DFT results

[HSE06] Sc2RuNi (space group P4/mmm), at 5 GPa (remark: doubtful): average vF = 4.945 10⁵ m/s
[HSE06] intermetallic Pd3Zn (space group Pm-3m): average vF = 4.457 10⁵ m/s